DFT results

Within HISS, the (100) surface plane of Cu2 La4 O1 [I4/mmm, #139] (4.9 Å slab) is found to have a density of states within about 0.2 eV of the Fermi level of 0.998 states/eV per atom.
Within r²SCAN, Zr replacing Ti (Zr(Ti)) in Ga1 Pt1 Ti1 [P63/mmc, #194] (1/12 substitution) is found to have a lattice constant a of 4.390 Å, a lattice constant c of 5.535 Å, a mean distance from the doped site to its 14 nearest neighbours of 2.914 Å and a change in volume per atom of 1.198 %.
A neutral Si vacancy defect (v(Si)) in Al1 Mn1 Si1 [Pnma, #62] (vs. pure elements, 24 atoms/cell) was studied in r²SCAN, where its formation energy equals 2.9 eV.
ordered As2Te1.5S1.5 [Cm, #8] was studied in r²SCAN+D3(BJ), where its density equals 5.118 g/cm³, its mean distance to the nearest neighbour equals 2.461 Å, its lattice constant a equals 13.73 Å, its lattice constant b equals 3.802 Å, its lattice constant c equals 9.727 Å and its β of the conventional cell equals 95.55 °.
scandium sesquitelluride (Sc2Te3) [R-3c, #167] was studied in PET-OMat-S (machine-learned potential), where its elastic constant C44 equals 28.36 GPa, its Poisson's ratio (Hill average) equals 0.301, its longitudinal speed of sound in a polycrystal equals 3.910 km/s, its transverse speed of sound in a polycrystal equals 2.084 km/s and its elastic Debye temperature equals 221.4 K.
Sc replacing Ca (Sc(Ca)) in Ca2 Sb3 Sr3 [P63/mcm, #193] (1/8 substitution) was studied in HSE06, where its density of states within about 0.4 eV of the Fermi level equals 0.316 states/eV per atom.
Within LDA, the (100) surface plane of Al2 Ti1 [Pmmn, #59] (4.6 Å slab) (remark: doubtful: it includes the strain energy of another functional's geometry) is found to have a surface energy of 1.6 J/m2.
Within r²SCAN, lanthanum pyrosilicate (La2Si2O7) [P43212, #96] is found to have a highest zone-centre vibration of the computed cell of 992.0 cm⁻¹.